Calculated properties

- clean β-Ga₂O₃(010) surface, ligand transfer O* + BBr3 → O-BBr2* + Br*, which hands Br to a top Ga atom (originally bonded to 3 O), simulation cell with a 1.37 nm² cross-section parallel to the surface: rev-vdW-DF2//r2SCAN+rVV10 (remark: not checked against measurements; the surface is metastable, as it has a lower form) initial-state adsorption energy E_ads (negative values indicate binding) -2.42 eV, product energy with respect to the separated reactants -4.16 eV, reaction energy ΔE = E(product) − E(separated reactants), most favorable site found -4.20 eV
- amorphous InGaZnO4, O atom (bonded to 1 In, 1 Ga and 1 Zn; 2.61 Å from the defect) at an O vacancy holding two H (charge +2; as one H on metal and a hydroxyl; the missing O was bonded to 2 In, 1 Ga and 1 Zn; nearest metals In at 2.0 Å, Zn at 2.1 Å, Ga at 2.3 Å, In at 2.8 Å and Zn at 3.2 Å): DFT (r2SCAN) (remark: such values missed their lab check; a learned potential made the glass) oxygen-17 quadrupolar coupling C_Q 4.40 MHz, EFG asymmetry parameter η 0.62
- a-In-Ga-O (cation ratio In:Ga = 2:1), In atom (bonded to 6 O; 3.48 Å from the defect) at interstitial H (charge -1; as H on metal; nearest metals In at 1.9 Å, In at 2.0 Å, In at 2.4 Å, Ga at 2.7 Å and Ga at 3.2 Å): DFT (r2SCAN) (remark: not checked against measurements; a learned potential made the glass; usually not the lowest form at this charge; without the cell's charged background, about 0.2 eV higher per unit of positive charge; with the core hole its sign may differ) ΔE_B(In 1s, initial state) with respect to the pristine-film In average -0.44 eV, In 1s binding energy shift in the initial-state approximation, relative to the same atom without the defect -0.05 eV
- Ti2N (P42/mnm), Ge on N's site, rich limits set by the pure elements or spontaneous vacancies, ignoring other compounds: optB86b-vdW on r2SCAN geometries (remark: not checked against measurements) solution energy of Ge under Ti-rich conditions, relative to bulk Ge 1.75 eV, solution energy of Ge under N-rich conditions, relative to bulk Ge 6.11 eV
- c-Si, point defect Asᵢ, 1×10²⁰ cm⁻³ of defects in the +1 charge state, neglecting phonon-carrier scattering: r2SCAN + T-matrix and Boltzmann transport (remark: this method missed its lab check on dopants that give free carriers) phononic thermal conductivity k_ph at 200 K 79.2 W/(m K), phononic thermal conductivity k_ph at 400 K 46.3 W/(m K), phononic thermal conductivity k_ph at 600 K 34.1 W/(m K)
- β-Si₃N₄ (0001) facet functionalized with NH₂ at 6.0/nm² and NH at 6.0/nm², Zn atom (bonded to 2 C, and to N of the surface) of intact adsorbed ZnEt2, coverage = 0.67/nm2: r2SCAN+rVV10 shortest Zn-C bond distance 1.97 Å, largest bond length d(Zn–C) 1.98 Å, Zn–N bond length to the surface 2.21 Å, height relative to the topmost heavy atom of the surface before adsorption 2.0 Å
- V_O + N near the interface of a-HfO₂ on a-InGa₃Zn₂O₈, distance from interface 1 into the amorphous InGa₃Zn₂O₈: 6.3 Å: DFT (r2SCAN) (remark: one site in one model; not checked against measurements) binding energy of N relative to a free N atom (positive if bound), charge state +1 before and after binding 4.30 eV, binding energy of N relative to a free N atom (positive if bound), charge state 0 before and after binding 4.34 eV, E_b(N) at E_F = E_C of a-InGa₃Zn₂O₈ (vs. free N atom, E_b > 0 means bound) 5.07 eV
- the reaction Ni(tmeda)Cl2(g) + 5/2 SiH4(g) → NiSi2(s) + tmeda(g) + 1/2 SiCl4(g) + 5 H2(g), tmeda: tetramethylethylenediamine: CCSD(T) with measured sublimation enthalpies and rev-vdW-DF2's formation energy of the solid enthalpy change of the reaction at 298 K -1.72 eV
- amorphous SiO2 with 4.1 OH per nm², RuO4 adsorbed on a full inhibitor layer of trimethoxy(phenyl)silane (bound by SiPh(OMe)3 + H* → SiC8H11O2* + CH4O; 2.1 per nm²), 1.45 nm² cell, gas at 10 Pa: transition-state theory on optB88-vdW//r2SCAN+rVV10 (remark: not checked against measurements; one patch of a glass that a learned potential made; the slab has a lower form; with estimated vibrations) log10(θ) at adsorption-desorption equilibrium for the intact molecule, 250 °C, reactions ignored -6.5
- perovskite cell of 8 BaZrO₃ units with 2 of its barium atoms replaced by calcium, single quasirandom supercell optimized at zero stress, Pmm2, pseudocubic axes ordered a ≤ b ≤ c: DFT-PBEsol (remark: not checked against measurements; the perovskite cell's tilts and polarity may come from its cation order; the cell is polar, so this may be a frozen ferroelectric's response; includes local shifts around the defects) ionic polarization calculated from formal charges 7.4 μC/cm2
- the asymmetric 73° grain boundary (-1 0 4)/(2 0 1) in D022 Al3Ti: LAK + Landauer transport (remark: the same calculation in r2SCAN missed its lab check on pure metals' clean boundaries; a form of nearly equal energy has another resistance) specific resistance 2.14 fΩ m², R̄ (incident from (1̄ 0 4) grain) 51.9 %, R̄ (incident from (2 0 1) grain) 54.8 %, Landauer conductance per unit area 0.2494 ×10¹⁵ S/m²
- hydroxylated MgO(111), with 13.1 bridging OH per nm², reaction O-H* + InMe3 → O-InMe2* + CH4 (first ligand exchange), calculated in a cell of 0.91 square nanometers: RPBE//r2SCAN+rVV10 (remark: r2SCAN+rVV10 missed its lab check on barriers) transition-state energy above the adsorbed reactants 1.03 eV, transition-state energy relative to the separated reactants 1.10 eV, reverse barrier height measured from the adsorbed product state 1.52 eV, overall ΔE‡ including the desorption step (greatest rise from any state to any that follows it) 1.10 eV
- clean (110) surface of NiAl, C atom (bonded to O and Co; one of 2 alike) of intact adsorbed Co(CO)3(NO), coverage = 1.08/nm2: PBEsol ΔSCF on r2SCAN+rVV10 geometries (remark: its lab check passed, but had no case like this) C 1s BE (vs. E_F, one-point calibration to experiment) 286.39 eV
- In-Ga-Zn oxide (amorphous, 2:3:1 metal atomic ratio), Zn atom (bonded to 5 O at 1.97 to 2.22 Å), pristine structure from quench run 1: DFT (r2SCAN) (remark: such values missed their lab check; a learned potential made the glass) ⁶⁷Zn quadrupolar coupling constant C_Q -17.4 MHz, EFG asymmetry parameter η 0.64
- cubic Sc2O3 (Ia-3), Al on Sc's site, charge 0, on the Sc site with 6 O at 2.12 Å: DFT (r2SCAN) (remark: such values missed their lab check) initial-state O 1s core-level shift (CLS) in binding energy vs. pristine bulk, mean over 6 atoms 2.0 Å from the defect centre -0.15 eV
- the gas-phase dissociative ionization e⁻ + NHEt → NEt⁺ (rearranged) + H + 2 e⁻, parent molecule: ethylaminyl radical: ωB97M-V//ωB97X-D3(BJ) (remark: not checked against measurements) thermochemical reaction threshold ΔE(0 K) 10.51 eV
- reaction AlH2(hfac)* → AlH(hfac)* + H* on Al-terminated θ-CuAl2(001), hfac: hexafluoroacetylacetonate: r2SCAN+rVV10//rev-vdW-DF2 (remark: this method puts whole depositions too far uphill) ΔE_rxn (species adsorbed separately) 0.11 eV
- Cl⁻ + ZrClI⁺ ion-pair channel of gas-phase ZrCl₂I under electron impact: r2SCAN-D4//ωB97X-D3(BJ) (remark: not checked against measurements) thermochemical reaction threshold ΔE(0 K) 8.75 eV
- isolated B⁰–Te⁰ atom pair, lowest of the calculated electronic states: scalar-relativistic r2SCAN energy of the next electron configuration found above the lowest at 0.15 Å separation 0.13 eV, energy of the next electron configuration found above the lowest at 0.4 Å separation 0.78 eV, energy of the next electron configuration found above the lowest at 0.7 Å separation 0.28 eV, energy of the next electron configuration found above the lowest at 0.8 Å separation 0.27 eV, energy of the next electron configuration found above the lowest at 0.9 Å separation 0.65 eV
- W vacancy on Si-terminated W5Si3-type W5Si3(110), surface atoms displaced to the lowest-energy structure found in the as-cut cell: DFT-PBEsol (remark: the same calculation in r2SCAN missed its lab check on pure metals' adatoms; a lower path may exist) migration energy E_m for motion across [001] 4.50 eV, activation energy Q for diffusion transverse to [001], formation plus migration, at exact stoichiometry and 300 °C 6.16 eV
- conversion of the ring species cyclo[C(CH₂CH₃)CH₂CH₂CH₂CH₂CH₂]* to cyclo[C(CH₂CH₃)CH₂CH₂CH₂CH₂CH]* with release of H* onto Mo(110): RPBE//rev-vdW-DF2 E_a from the adsorbed reactant 0.27 eV
- In-Ga-Zn oxide (amorphous, 1:1:2 metal atomic ratio), O atom (bonded to 2 In and 2 Zn at 1.92 to 2.16 Å), pristine structure from quench run 4: HSE06 on r2SCAN geometries (remark: such values missed their lab check; a learned potential made the glass) oxygen-17 quadrupolar coupling C_Q 2.31 MHz
- acid hydrolysis of the Si-O bond in Si(OCH₂CH₃)₃-OCH₂CH₃ by aqueous H₃O⁺, 3 additional explicit water molecules, 1 M etchant, associative mechanism: PBE0-D3(BJ)/SMD//B3LYP-D4 (remark: this method missed its lab check; probably too high, as the hydronium must stay beside the bond) Gibbs free energy of the reactant complex relative to the separated reactants at 25 °C 10.5 kJ mol⁻¹, G_rel of the Si–O bond-forming, H-transfer transition state TS1 (25 °C, zero at separated reactants) 86.0 kJ mol⁻¹, free energy ΔG of the reaction intermediate referenced to infinitely separated reactants (adduct, 25 °C) 66.0 kJ mol⁻¹, G_rel of transition state 2 (H transfer and Si–O bond rupture, 25 °C, zero at the isolated reactants) 78.0 kJ mol⁻¹, ΔG(separated reactants → product complex) at 25 °C 14.6 kJ mol⁻¹
- wurtzite Al₀.₆₇Sc₀.₃₃N containing 8.33 at.% yttrium relative to total cations, (0001) thin film under -3% biaxial strain, one quasirandom Al₂₈Sc₁₆Y₄N₄₈ supercell: r2SCAN+rVV10 (remark: not checked against measurements) open-circuit LA velocity along c, v_L^D 8.80 km s⁻¹